Calculated properties

[HSE06] Ni4SiAs3 [P-6m2]: density of states within about 0.2 eV of the Fermi level = 0.275 states/eV per atom
[r2SCAN] Ni3Pb [Pm-3m]: density of states within about 0.2 eV of the Fermi level = 0.681 states/eV per atom, mean Fermi velocity = 1.379 10⁵ m/s
[HSE06] CaMgLuWO6 [Cm]: density of states within about 0.2 eV of the Fermi level = 0.236 states/eV per atom
[MS2] Zr3Pt [Pm-3n], on the lattice of Ti3Pt: density of states within about 0.2 eV of the Fermi level = 0.932 states/eV per atom
[LDA (VWN)] ZrPt4Sn [F-43m], fixed ZrNi4Sn cell: density of states within about 0.2 eV of the Fermi level = 0.303 states/eV per atom
[r2SCAN+rVV10] VP [Cmcm]: density of states within about 0.2 eV of the Fermi level = 0.634 states/eV per atom, mean Fermi velocity = 2.942 10⁵ m/s
[LDA+SOC] Sc2HfInC [P4/mmm], [110] axis strained by +1.5%, remaining dimensions unchanged: density of states within about 0.2 eV of the Fermi level = 0.433 states/eV per atom
[PBEsol] Sc3PdGa5 [P-62m]: density of states within about 0.2 eV of the Fermi level = 0.272 states/eV per atom, shear modulus (Hill average) = 69.76 GPa, Young's modulus (Hill average) = 171.9 GPa, elastic constant C11 = 186.6 GPa, elastic constant C12 = 59.78 GPa, elastic constant C13 = 72.08 GPa
[GAM] BaPtSn2 [R-3m]: density of states within about 0.2 eV of the Fermi level = 0.369 states/eV per atom, mean Fermi velocity = 6.086 10⁵ m/s
[TM] Re3Si [Pm-3n]: density of states within about 0.2 eV of the Fermi level = 0.915 states/eV per atom
[HSE12s] Zn3Al [R-3m] (remark: doubtful): density of states within about 0.2 eV of the Fermi level = 0.265 states/eV per atom, mean Fermi velocity = 11.45 10⁵ m/s
[MS2] CdSe [Fm-3m], +2.4% biaxial strain in the (110) plane: density of states within about 0.2 eV of the Fermi level = 0.158 states/eV per atom, mean Fermi velocity = 3.556 10⁵ m/s, energy relative to the unstrained cell = 8.724 meV/atom, mean in-plane stress, positive in tension = 2.580 GPa
[r2SCAN+D3(BJ)] Nb3Te2 [I4/mmm], +1% biaxial strain in the (001) plane: density of states within about 0.2 eV of the Fermi level = 0.485 states/eV per atom, energy relative to the unstrained cell = 3.724 meV/atom, mean in-plane stress, positive in tension = 2.626 GPa
[SCAN] VPt [P4/mmm], +4.5% (100) biaxial strain, out-of-plane dimension fixed: density of states within about 0.2 eV of the Fermi level = 0.652 states/eV per atom, mean Fermi velocity = 4.757 10⁵ m/s, energy relative to the unstrained cell = 105.0 meV/atom, mean in-plane stress, positive in tension = 25.78 GPa
[WC] Ni2AuGa [P4/mmm], (001) biaxial strain, ε = +1.2%: density of states within about 0.2 eV of the Fermi level = 0.433 states/eV per atom, mean Fermi velocity = 2.320 10⁵ m/s, energy relative to the unstrained cell = 1.831 meV/atom, mean in-plane stress, positive in tension = 2.030 GPa
[vdW-DF3-opt2] TiRu2RhAl2 [Cmmm]: density of states within about 0.2 eV of the Fermi level = 0.406 states/eV per atom
[r2SCAN] Zr2O [P-31m]: density of states within about 0.2 eV of the Fermi level = 0.379 states/eV per atom
[r2SCAN] SrPdCu2 [R-3m] (remark: doubtful): density of states within about 0.2 eV of the Fermi level = 0.366 states/eV per atom
[PBEsol+SOC] NdTaSbO [P4/nmm]: density of states within about 0.2 eV of the Fermi level = 2.186 states/eV per atom, largest spin moment on one atom = 2.794 μB, largest orbital moment on one atom, in size = 2.347 μB
[LDA] WPt [P4/nmm]: density of states within about 0.2 eV of the Fermi level = 0.546 states/eV per atom, mean Fermi velocity = 5.452 10⁵ m/s
[SCAN+rVV10] Mg2CoAg [P4/mmm] (remark: doubtful: a missing or small moment may come from starting with too little spin, or none): density of states within about 0.2 eV of the Fermi level = 0.356 states/eV per atom, mean Fermi velocity = 5.452 10⁵ m/s
[r2SCAN+SOC] Pb4SSeTe2 [P3m1], fixed Hg4SSeTe2 cell: density of states within about 0.2 eV of the Fermi level = 0.247 states/eV per atom
[GW (G0W0 from PBEsol)] Rh3Ir [Pm-3m]: density of states within about 0.2 eV of the Fermi level = 1.215 states/eV per atom, mean Fermi velocity = 5.005 10⁵ m/s
[WC] W2TaAl3 [Cmmm]: density of states within about 0.2 eV of the Fermi level = 0.511 states/eV per atom